DFT results

r²SCAN+rVV10 gives a free-standing (100) slab of polar orthorhombic (Pca21) ZrO2 with 6 cation layers (bulk P along [001], H2O surface density of 2 per 26 Å² on each of the two faces) (remark: not checked against measurements) an energy relative to the bulk monoclinic (P21/c) phase and free H2O at 0 K of 11.0 meV per cation and an energy of the crystal that it was cut from relative to the bulk monoclinic (P21/c) phase of 34.8 meV per cation. LDA on r²SCAN+rVV10 geometries predicts that a free-standing (110) slab of polar orthorhombic (Pca21) Hf0.5Zr0.5O2 with 8 cation layers (polar c axis, layer-by-layer Hf/Zr ordering, 2 adsorbed H2O per face per 37 Å² surface unit cell) (remark: not checked against measurements) has an energy relative to the bulk monoclinic (P21/c) phase and free H2O at 0 K of 38.2 meV per cation and an energy of the crystal that it was cut from relative to the bulk monoclinic (P21/c) phase of 43.9 meV per cation. LDA on r²SCAN+rVV10 geometries gives an unsupported 8-cation-layer HfO2 (101) slab cleaved from the monoclinic P21/c phase (2 H2O adsorbed on each surface per 41 Å² cell) (remark: not checked against measurements) an energy relative to the bulk monoclinic (P21/c) phase and free H2O at 0 K of 78.0 meV per cation.